First-principles data

When C6Si5Ti in P3m1 is calculated with PET-MAD-S 1.6 (machine-learned potential), the elastic stiffness coefficient c44 is 97.74 GPa and the Voigt-Reuss-Hill Poisson ratio ν_VRH is 0.217.